Pd8Zn2P (P4/mmm) was studied in GAM, where its density of electronic states g(E) within roughly 0.4 eV on either side of the Fermi level equals 0.630 states/eV per atom.